First-principles data

Task: estimate the HISS result for CuPdSc2 in No. 225.
Answer: B_0 104 GPa

Q: What does SevenNet-l3i5 (machine-learned potential) give for NiPtCu3 in Imm2?
A: The B_0 is 175 GPa.

Task: estimate the PET-MAD-S 1.6 (machine-learned potential) result for InSTl in No. 12.
Answer: B_0 26 GPa

Q: What does PBEsol give for AlGaRh4Sc2 in No. 123?
A: The B_0 is 183 GPa.

Q: What does r2SCAN give for SiW in No. 198?
A: The B_0 is 249 GPa.

Task: estimate the PET-MAD-S 1.6 (machine-learned potential) result for NaRa2ReO6 in Fm-3m.
Answer: B_0 56 GPa

Task: estimate the GFN1-xTB (tight binding) result for B6NP5 in No. 25.
Answer: B_0 183 GPa

Task: estimate the MACE-MPA-0 (machine-learned potential) result for Cu4Ga2HfSc in No. 123.
Answer: B_0 97 GPa

Q: What does r2SCAN give for NbCu2 in Fd-3m?
A: The B_0 is 177 GPa.

Q: What does MACE-MPA-0 (machine-learned potential) give for Ge5Se7Sn2 in No. 166?
A: The B_0 is 58 GPa.

Task: estimate the r2SCAN result for Nb4Ga3Al in Pmm2.
Answer: B_0 164 GPa

Task: estimate the rVV10 result for As2SeTe2 in R-3m.
Answer: B_0 38 GPa

Task: estimate the LDA result for Ge2Mn3Zn in No. 191 (remark: doubtful).
Answer: B_0 164 GPa

Task: estimate the PBEsol result for CoHO3Sr2 in No. 71.
Answer: B_0 126 GPa

Q: What does PET-OMat-S (machine-learned potential) give for AgScSe4Ti in No. 74?
A: The B_0 is 59 GPa.

Q: What does MACE-MPA-0 (machine-learned potential) give for CuZn7 in No. 69?
A: The B_0 is 71 GPa.